Simulation summary

Formula; Symmetry; System; Theory; Remark; Result
ScSiSe3; -; substitutional thallium impurity at the silicon site in a sheet, site fraction 1/8; r2SCAN; -; "net spin moment of the cell 1 μB; largest spin moment on one atom 0.156 μB"
HgO; P3_221; substitutional cobalt impurity at the mercury site, 8.33% Co doping; r2SCAN; -; "net spin moment of the cell 3 μB; largest spin moment on one atom 2.494 μB"
Mg2Cd3S4Te; I-4m2; substitutional gold impurity at the cadmium site (next to 4 S), site fraction 1/15; r2SCAN+D3(BJ); -; "net spin moment of the cell 1 μB; largest spin moment on one atom 0.170 μB"
MgGaAlO4; C2/m; neutral missing gallium atom, supercell of 42 atoms; r2SCAN+D3(BJ); -; "net spin moment of the cell 3 μB; largest spin moment on one atom 0.638 μB"
YGaO3; C2/c; substitutional nitrogen impurity at the oxygen site (site 1 of 3), site fraction 1/24; PBEsol; -; "net spin moment of the cell 1 μB; largest spin moment on one atom 0.585 μB"
double perovskite Ca2NiWO6; -; substitutional nitrogen impurity at the oxygen site (site 3 of 3), site fraction 1/24; PBEsol; -; "net spin moment of the cell 7 μB; largest spin moment on one atom 1.542 μB"
CaSc4NiO8; R3m; substitutional fluorine impurity at the oxygen site (next to 1 Ni and 3 Sc), site fraction 1/16; vdW-DF-cx; -; "net spin moment of the cell 3 μB; largest spin moment on one atom 1.501 μB"
Cs2CoS2F; P-3m1; neutral native fluorine interstitial, supercell of 24 atoms; r2SCAN+rVV10; -; "net spin moment of the cell 1 μB; largest spin moment on one atom 0.102 μB"
Cs2BiCl5; I4mm; neutral missing bismuth atom, supercell of 32 atoms; r2SCAN; -; "net spin moment of the cell 0.999 μB; largest spin moment on one atom 0.275 μB"
In2Ga2As3Sb; Pmm2; neutral antimony antisite on the gallium site (next to 2 As and 2 Sb), supercell of 32 atoms; PBEsol; doubtful; "net spin moment of the cell 0.472 μB; largest spin moment on one atom 0.070 μB"
In2Al5P3As4; R3m; substitutional silicon impurity at the phosphorus site (next to 4 Al), site fraction 1/9; r2SCAN+D3(BJ)-ATM; doubtful; net spin moment of the cell 1 μB
CrPS4; C2/m; substitutional antimony impurity at the phosphorus site, site fraction 1/6; r2SCAN+rVV10; -; "net spin moment of the cell 18 μB; largest spin moment on one atom 2.852 μB"
palmierite-type Sr3V2O8; -; substitutional aluminum impurity at the vanadium site, 25% Al doping; TASK; -; net spin moment of the cell 2 μB
Sr2SnO4; P4_2/ncm; substitutional rhodium impurity at the strontium site, site fraction 1/8; r2SCAN; -; net spin moment of the cell 1 μB
Tl4PbTe3; I4/mcm; substitutional antimony impurity at the tellurium site (10-fold site), 16.7% Sb doping; r2SCAN; doubtful: the moment doesn't fit the electron count, so bands are partly filled on this k-mesh; "net spin moment of the cell 0.844 μB; largest spin moment on one atom 0.330 μB"
KIBr6; P-1; neutral hydrogen in an interstitial position, supercell of 24 atoms; LDA; -; "net spin moment of the cell 1 μB; largest spin moment on one atom 0.470 μB"
Hg2ZnO3; Cmc2_1; neutral missing zinc atom, supercell of 36 atoms; r2SCAN0; doubtful; net spin moment of the cell 2 μB
RbNaO; P4/nmm; neutral missing sodium atom, supercell of 24 atoms; PBEsol+D3(BJ); -; "net spin moment of the cell 1 μB; largest spin moment on one atom 0.185 μB"
GdNbO4; C2/c; Re substituting for Nb, 25% Re; PBEsol; -; "net spin moment of the cell 30 μB; largest spin moment on one atom 6.893 μB"
Cd4Al6O12S; I-43m; neutral missing aluminum atom, supercell of 46 atoms; r2SCAN; -; "net spin moment of the cell 3 μB; largest spin moment on one atom 0.600 μB"
Fr4AuCl3; Cmmm; neutral Au vacancy, 32-atom cell; PBEsol; -; "net spin moment of the cell 1 μB; largest spin moment on one atom 0.020 μB"
Ca2ZnN2; I4/mmm; Cu substituting for Zn, 1 in 5; PBEsol; doubtful; "net spin moment of the cell 0.259 μB; largest spin moment on one atom 0.053 μB"
Mg2SiO4; P-3m1; Bi substituting for Si, 1 in 6; optB86b-vdW; -; "net spin moment of the cell 0.999 μB; largest spin moment on one atom 0.249 μB"
V2O5; Cc; neutral H interstitial, 28-atom cell; r2SCAN; -; "net spin moment of the cell 1 μB; largest spin moment on one atom 0.354 μB"